formula & space group & system & theory & remark & calculated energy band gap [eV] \\
\hline
AlBaGa3 & - & slab cut parallel to the (100) plane, thickness of about 11 Å, with substitution of the outermost Al by Sn & HSE06 & - & 0.00 \\
ordered LaAs0.5Sb0.5 & - & slab cut parallel to the (110) plane, parent-cubic {100} orientation, with a thickness of about 9 Å & HSE06 & - & 0.00 \\
Cd3RhYZn & R3m & - & PBEsol & doubtful: the gap is so narrow that the bands may be crossed or inverted & 0.11 \\
Co2Fe7 & P-3m1 & (10-10) facet, 13.7 Å thick film & HSE06 & - & 0.00 \\